First-principles data

We ran CCSD(T) with measured sublimation enthalpies on the reaction Rh(hfac)(CO)2(g) + 5/2 H2(g) → Rh(s) + 2 CF3CHO(g) + 2 CO(g) + CH4(g) (hfac: hexafluoroacetylacetonate) and found that its ΔH_rxn(298 K) is 0.23 eV.

When Si-H bond cleavage in SiH2(GeH3)-H, a SiGe cluster model, by aqueous HF with H3O⁺ (explicit solvation by 3 extra waters, 1 molar etchant in preassociated form, direct channel, not via an adduct) is calculated with r2SCAN-D4/SMD//B3LYP-D4 (remark: this method missed its lab check), the complexation free energy at 25 °C (reactant complex minus separated reactants) is 30.4 kJ/mol, the Gibbs free energy of activation for Si–F bond formation, Si–H bond cleavage and 3 H transfers at 25 °C relative to the separated reactants is 86.5 kJ/mol and the Gibbs free energy change from the separated reactants to the product complex at 25 °C is -37.5 kJ/mol.

When CH2C(O)CHC(CH2)O adsorbed on the Ir(100) surface is calculated with rev-vdW-DF2, the Bader net charge Q_ads is -0.87 e, the change in work function due to adsorption of one adsorbate per 1.19 nm² is -0.88 eV and the highest harmonic wavenumber of the adsorbate is 3083 cm^-1.

When the etch step (*Si)2(*SiF)Si• + SF4(g) → (*Si)2(*SiF)SiF + SF3(g) (the dangling bond taking F from SF4) on Si(100)-2×1 with the dangling bond of every dimer atom saturated by one F (lateral cell size: 1.18 nm²) is calculated with HSE06-D3(BJ)//r2SCAN+rVV10 (remark: not checked against measurements; a structure isn't fully relaxed), the relative energy of the separated products (separated reactants = 0) is -1.54 eV and the desorption energy of the gas-phase product is 0.15 eV.